Compound	System	Method	Remark	Result
amorphous indium gallium zinc oxide with an atomic ratio of In:Ga:Zn = 3:1:2	O atom (bonded to 3 In and 1 Zn; 3.23 Å from the defect) at an O vacancy with one H 4.4 Å away (charge -1; as H on metal; the missing O was bonded to 3 In; the metals nearest to the vacant site are In at 1.5 Å, In at 2.2 Å, Ga at 2.5 Å, In at 2.7 Å and In at 3.5 Å)	DFT-r2SCAN	not checked against measurements; a learned potential made the glass; it may ionize in a larger cell; metals trap two of the electrons, and in HSE06 such forms are almost never as stable as charge +1; includes a lasting rearrangement of the glass; without the cell's charged background, about 0.2 eV higher per unit of positive charge; with the core hole its sign may differ	initial-state contribution to the O 1s binding energy shift from the average over O atoms in the defect-free film 0.09 eV; ΔE_B(O 1s, initial state) with respect to the same site in the defect-free cell 0.32 eV
amorphous indium gallium zinc oxide with an atomic ratio of In:Ga:Zn = 3:2:1	In atom (bonded to 6 O; 2.25 Å from the defect) at an O vacancy (charge +2; the missing O was bonded to 2 In, 1 Ga and 1 Zn; nearest metals In at 2.3 Å, In at 2.3 Å, Ga at 2.3 Å, Zn at 2.4 Å and Ga at 3.6 Å)	LAK on r2SCAN geometries	such values missed their lab check, which had only other elements; a learned potential made the glass; includes a lasting rearrangement of the glass	quadrupole coupling constant C_Q of ¹¹⁵In 110 MHz
Mn_3 supported on the 0.5 ML (2×1) phase of O chemisorbed in the threefold hollows of W(110)	minimum-energy geometry found, adsorbate–surface reaction allowed	RPBE	the same calculation in r2SCAN+rVV10 missed its lab check; it reacts with the surface, and a lower structure may well be missing	cluster binding energy per atom vs. separated adatoms on the surface (positive = bound) 0.57 eV; cluster binding energy per atom with respect to atoms in vacuum (> 0 if bound) 2.74 eV
reaction of ScCl₃ with SiH₂Cl₂ to form Sc(SiHCl₂)Cl₂ and HCl in the gas phase	-	ωB97X-D3(BJ)	a species has a lower isomer; an atom bridges the metal and another atom in the product	Sc-Si bond length in the first product (bond formed by the reaction) 2.62 Å; Mayer bond order between the newly bonded Sc and Si atoms in the first product 0.72; Hirshfeld partial charge on the Sc atom of the first product 0.49 e